r2SCAN+rVV10 predicts that the reaction Si-CH3 + H2O → Si-OH + CH4 of one molecule with one Si-CH3 bond in a-SiCN:H with 39 at.% H (modeled as Si36N22C28H54) (at one 1.86 Å bond picked for a low transition state, with the attacked Si bonded to 3 N and 1 C, and the leaving C to 3 H and 1 Si at angles of 109°, 112° and 113° to the bond, before the molecule comes) (remark: the glass is a bond-switching model) has a q_Bader(attacked Si) of 3.03 e and a Bader charge of the leaving carbon of -0.72 e. r2SCAN+rVV10 predicts that the reaction Si-O + HF → Si-F + H-O of one molecule with one Si-O bond in amorphous SiO2 with one OH group per six Si atoms (Si36O75H6 model) (at one 1.62 Å bond picked for a low product, with the attacked Si bonded to 4 O, and the leaving O to 2 Si at an angle of 138° to the bond, with the molecule beside it, before it reacts) (remark: the glass is a bond-switching model) has a q_Bader(attacked Si) of 3.27 e, a Bader charge of the leaving oxygen of -1.63 e, an atoms-in-molecules (AIM) net charge of the molecule's fluorine of -0.79 e and a partial charge (Bader) on the transferred H of 0.75 e. r2SCAN+rVV10 predicts that the reaction Si-O + H2 → Si-H + H-O of one molecule with one Si-O bond in fluorosilicate glass (SiOF) with 7 atomic percent fluorine (model composition Si36F8O68) (TS, one representative site with initial d(Si–O) = 1.62 Å and ∠Si–O–Si = 128°, attacked Si neighbors 4 O, leaving O neighbors 2 Si) (remark: the glass is a bond-switching model; a higher saddle may lie on the way) has a q_Bader(attacked Si) of 3.21 e, a Bader charge of the leaving oxygen of -1.55 e, an atoms-in-molecules (AIM) net charge of the molecule's attacking hydrogen of -0.62 e and a partial charge (Bader) on the transferred H of 0.60 e. r2SCAN+rVV10 gives the reaction Si-O + H2O → Si-OH + H-O of one molecule with one Si-O bond in ordinary-density a-SiO2 constructed with a bond-switching algorithm (after reaction at a typical 1.62 Å bond between the Si under attack (4 O neighbors) and the leaving O (2 Si neighbors, bond angle 157°)) (remark: the glass is a bond-switching model) a q_Bader(attacked Si) of 3.27 e, a Bader charge of the leaving oxygen of -1.46 e, an atoms-in-molecules (AIM) net charge of the molecule's oxygen of -1.49 e and a partial charge (Bader) on the transferred H of 0.65 e. r2SCAN+rVV10 gives the reaction Si-CH3 + HCl → Si-Cl + CH4 of one molecule with one Si-CH3 bond in OSG (SiCOH) with two methyl groups per three Si atoms (modeled as Si27C18O45H54) (one representative site, still adsorbate-free, r(Si–C) = 1.84 Å, first shell of attacked Si: 3 O + 1 C, of leaving C: 3 H + 1 Si, at 107°, 112° and 113° from the C–Si bond) (remark: the glass is a bond-switching model) a q_Bader(attacked Si) of 3.15 e and a Bader charge of the leaving carbon of -0.76 e. r2SCAN+rVV10 predicts that the reaction Si-O + NH3 → Si-NH2 + H-O of one molecule with one Si-O bond in organosilica glass (SiCOH) with equimolar CH3 and Si (model composition Si22C22O33H66) (transition state for one representative 1.63 Å bond, attacked Si coordinated to 3 O and 1 C, leaving O coordinated to 2 Si at 133° to that bond) (remark: the glass is a bond-switching model) has a q_Bader(attacked Si) of 3.13 e, a Bader charge of the leaving oxygen of -1.55 e, an atoms-in-molecules (AIM) net charge of the molecule's nitrogen of -1.51 e and a partial charge (Bader) on the transferred H of 0.56 e. r2SCAN+rVV10 gives the reaction Si-CH3 + HCl → Si-Cl + CH4 of one molecule with one Si-CH3 bond in hydrogenated amorphous SiC with 42 atomic percent hydrogen (simulated as Si40C44H60) (at one 1.89 Å bond picked as typical, with the attacked Si bonded to 3 C and 1 Si, and the leaving C to 3 H and 1 Si at angles of 107°, 107° and 119° to the bond, in the product) (remark: the glass is a bond-switching model) a q_Bader(attacked Si) of 1.94 e and an atoms-in-molecules (AIM) net charge of the molecule's chlorine of -0.78 e. r2SCAN+rVV10 gives the reaction Si-O + HF → Si-F + H-O of one molecule with one Si-O bond in amorphous SiOCN with 11% H (modelled as Si40O40N18C10H14) (at one 1.65 Å bond picked for a low transition state, with the attacked Si bonded to 1 O, 2 N and 1 C, and the leaving O to 2 Si at an angle of 121° to the bond, in the product) (remark: the glass is a bond-switching model) a q_Bader(attacked Si) of 3.04 e, a Bader charge of the leaving oxygen of -1.46 e, an atoms-in-molecules (AIM) net charge of the molecule's fluorine of -0.86 e and a partial charge (Bader) on the transferred H of 0.67 e. r2SCAN+rVV10 predicts that the reaction Si-O + H2 → Si-H + H-O of one molecule with one Si-O bond in OSG (SiCOH) with a Si-CH2-Si to Si-O-Si ratio of 1:3 (Si32C16O48H32 cell) (prior to gas exposure, at one typical 1.63 Å bond between the Si to be attacked (bound to 4 O) and the leaving O (bound to 2 Si, bond angle 128°)) (remark: the glass is a bond-switching model) has a q_Bader(attacked Si) of 3.26 e and a Bader charge of the leaving oxygen of -1.64 e. r2SCAN+rVV10 predicts that the reaction Si-O + HCl → Si-Cl + H-O of one molecule with one Si-O bond in PSG with a cation fraction P/(P + Si) of 1/9 (model Si32P4O74) (at one 1.63 Å bond picked for a low product, with the attacked Si bonded to 4 O, and the leaving O to 2 Si at an angle of 137° to the bond, at the transition state) (remark: the glass is a bond-switching model) has a q_Bader(attacked Si) of 3.23 e, a Bader charge of the leaving oxygen of -1.54 e, an atoms-in-molecules (AIM) net charge of the molecule's chlorine of -0.71 e and a partial charge (Bader) on the transferred H of 0.65 e. r2SCAN+rVV10 predicts that the reaction Si-H + CH3OH → Si-OCH3 + H2 of one molecule with one Si-H bond in hydrogenated amorphous silicon nitride (a-SiN:H, 20 at.% H, Si44N62H26 supercell) (at one 1.48 Å bond picked as typical, with the attacked Si bonded to 1 H and 3 N, and the leaving H to 1 Si, at the transition state) (remark: the glass is a bond-switching model) has a q_Bader(attacked Si) of 3.05 e, a Bader charge of the leaving hydrogen of -0.43 e, an atoms-in-molecules (AIM) net charge of the molecule's oxygen of -1.29 e and a partial charge (Bader) on the transferred H of 0.34 e. r2SCAN+rVV10 gives the reaction Si-CH3 + HF → Si-F + CH4 of one molecule with one Si-CH3 bond in organosilica glass (SiCOH) with Si:CH3 = 3:1 (model composition Si30C10O55H30) (at one 1.83 Å bond picked for a low product, with the attacked Si bonded to 3 O and 1 C, and the leaving C to 3 H and 1 Si at angles of 110°, 111° and 112° to the bond, with the molecule beside it, before it reacts) (remark: the glass is a bond-switching model) a q_Bader(attacked Si) of 3.15 e, a Bader charge of the leaving carbon of -0.77 e, an atoms-in-molecules (AIM) net charge of the molecule's fluorine of -0.80 e and a partial charge (Bader) on the transferred H of 0.75 e. r2SCAN+rVV10 gives the reaction Si-Si + H2O → Si-OH + H-Si of one molecule with one Si-Si bond in hydrogenated amorphous Si network (H12Si108) in which 10% of the atoms are H (at one 2.35 Å bond picked as typical, with the attacked Si bonded to 4 Si, and the leaving Si to 4 Si at angles of 98°, 100° and 102° to the bond, in the product) (remark: a learned potential made the glass) a q_Bader(attacked Si) of 0.49 e, a Bader charge of the leaving silicon of 0.75 e, an atoms-in-molecules (AIM) net charge of the molecule's oxygen of -1.46 e and a partial charge (Bader) on the transferred H of -0.63 e.